First-principles data

Compound, Symmetry, Theory, Result
MgSrNF, #160, HSE06, V/N 19 Å^3/atom
SrCa5S6, C2/m, HSE06, heat of formation -2.3 eV/atom